| Formula | Space group | Case | Theory | Remark | Result |
|---|---|---|---|---|---|
| BaSi$_7$P$_{10}$ | No. 1 | substitutional sulfur impurity at the phosphorus site, 1a site (0.54, 0.17, 0.91), most favorable growth conditions for the defect | r2SCAN with HSE06 band edges | - | formation energy with Fermi level at valence band top (charge +1) -0.57 eV; formation energy with Fermi level at valence band top (charge 0) 0.78 eV |
| zircon-type hafnium(IV) silicate | - | substitutional fluorine impurity at the oxygen site next to a substitutional titanium impurity at the hafnium site | DFT-HSE06 | some electrons of F_O–Ti_Hf(-4) may be the host's own; shallow levels aren't counted | lowest stable charge -4 e |
| δ-uranic oxide | - | substitutional niobium impurity at the uranium site | r2SCAN with HSE06 band edges | further charges may be stable; The perfect crystal gains by a distortion that a defect or a carrier set off in another calculation, so it is probably unstable at 0 K, and these numbers are for the undistorted form | transition level above valence band (+2/-1) 1.04 eV; transition level below conduction band (+2/-1) 2.20 eV |
| CuGaSeS | No. 24 | antisite sulfur on the selenium sublattice, at the chemical potential limit most favorable to the defect | r2SCAN with HSE06 band edges | - | formation energy with Fermi level in mid gap 0.00 eV |
| Co$_x$Zn$_{1-x}$PtF$_6$ (x = 0.5) | No. 148 | randomly substituted solid solution | r2SCAN+U | - | volume 12.3 Å³/atom |
| InSbSeS$_2$ | No. 11 | - | r2SCAN+rVV10 | - | layer electron affinity 4.24 eV; layer thickness between outermost nuclei 5.79 Å; layer spacing in the crystal 6.23 Å; shortest contact between layers 3.20 Å |
| CuGeAsS | No. 160 | substitutional carbon impurity at the arsenic site | DFT-HSE06 | - | transition level above valence band (0/-1) 0.07 eV; transition level below conduction band (0/-1) 0.32 eV |
| Cu2MgSiTe3S | Cm | (11-1) surface, ending in Te over Si, from the bulk band edges | r2SCAN+rVV10 | - | ionization energy 5.30 eV |
| BaSb2F8 | C2/m | (100) surface, ending in F over Sb | r2SCAN+rVV10 | - | surface energy 0.39 J/m2 |
| Ru | P63/mmc | Ru migration by the vacancy mechanism, path: the easiest that leads in all three directions | r2SCAN on a learned potential's paths | - | migration barrier in all three directions 2.09 eV |
| kesterite Ag$_2$ZnSnTe$_4$ | - | substitutional fluorine impurity at the tellurium site, at the chemical potential limit most favorable to the defect | r2SCAN+rVV10 with HSE06 band edges | - | formation energy with Fermi level at valence band top (charge +1) 1.33 eV; formation energy with Fermi level at valence band top (charge 0) 1.98 eV; formation energy with Fermi level at valence band top (charge -1) 2.08 eV |
| NaLi$_3$(NH$_2$)$_4$(001) | No. 82 | terminated by a half layer of Na, with 2 H beneath | DFT-r2SCAN | - | mean surface energy 0.19 J/m²; filled surface states above valence top 0.28 eV; mean tensile surface stress averaged over directions -0.1 N/m |
| rutile molybdenum(IV) oxide | - | - | r2SCAN+U | - | magnetisation 0.67 T; spin polarisation at Fermi level 100 % |
| Na$_5$Nd$_4$Si$_4$O$_{16}$F | No. 82 | substitutional magnesium impurity at the neodymium site | r2SCAN with HSE06 band edges | further charges may be stable | zero phonon line (electron capture at charge 0) 4.41 eV; relaxation energy (electron capture at charge 0) 1.52 eV; mean phonon energy (electron capture at charge 0) 64 meV; lower bound on the Huang Rhys factor (electron capture at charge 0) 23.5; classical barrier to nonradiative capture (electron capture at charge 0) 1.38 eV; emission peak if radiative (electron capture at charge 0) 2.89 eV |
| Cu$_2$ZrTe$_3$ | No. 12 | substitutional niobium impurity at the zirconium site | r2SCAN+rVV10 with HSE06 band edges | - | transition level above valence band (+1/0) 0.11 eV; transition level below conduction band (+1/0) 0.18 eV |
| C$_{18}$H$_{32}$MnN$_2$O$_8$P$_2$(010) | No. 2 | H-terminated, with H, CH (out of CH$_2$O), 2 H (out of C$_2$H$_3$), H, C$_2$H (out of C$_2$H$_3$), CO, HO (out of CH$_2$O), H, P and 2 H beneath, from the bulk band edges | DFT-HSE06 | - | ionization energy 5.16 eV |
| Bi2O2Se | C2/c | O vacancy | DD-RSH-CAM | further charges may be stable | transition level above valence band (+2/0) 1.54 eV; transition level below conduction band (+2/0) 0.11 eV |
| Sr2SmSbO6 | P21/c | Sm vacancy | r2SCAN with HSE06 band edges | - | zero phonon line (electron capture at charge -2) 3.85 eV; relaxation energy (electron capture at charge -2) 1.34 eV; mean phonon energy (electron capture at charge -2) 49 meV; lower bound on the Huang Rhys factor (electron capture at charge -2) 27.4; classical barrier to nonradiative capture (electron capture at charge -2) 1.17 eV; emission peak if radiative (electron capture at charge -2) 2.51 eV |
| ZrO$_2$ (zirconium(IV) oxide) | - | C$_{\mathrm{i}}$ diffusion, monoclinic, 2- charge state | DFT-HSE06 | this method missed its lab check | migration barrier (within the (1 0 0) plane) 2.03 eV |
| CuMoF6 | P-1 | (010) surface, ending in F over F and F | r2SCAN+U | - | outer atoms move out from slab middle (F) -0.02 Å |
| Sr$_5$Ti$_2$N$_6$ | No. 15 | titanium self-interstitial | DFT-HSE06 | further charges may be stable | transition level above valence band (+1/0) 2.32 eV; transition level below conduction band (+1/0) 0.27 eV |
| TaAs$_2$ (tantalum diarsenide) | No. 12 | (001) facet, As-terminated, with Ta beneath | DFT-r2SCAN | - | surface energy 1.52 J/m2 |
| Ga4SbAs3 | P-43m | neutral As vacancy, As-rich | r2SCAN+rVV10 | - | unrelaxed formation energy 3.84 eV |
| Ca$_6$HfO$_8$ | No. 225 | substitutional fluorine impurity at the oxygen site, 24e site (0.22, 0, 0) | DFT-HSE06 | further charges may be stable | transition level above valence band (+1/0) 5.77 eV; transition level below conduction band (+1/0) 0.08 eV |